MoPt2 (Immm)
functional: r2SCAN+SOC
density of states within about 0.2 eV of the Fermi level: 0.606 states/eV per atom
mean Fermi velocity: 5.080 10⁵ m/s

CoAl2Si (P63/mmc)
functional: r²SCAN
lowest optical phonon at the zone centre (negative if imaginary): -159.1 cm⁻¹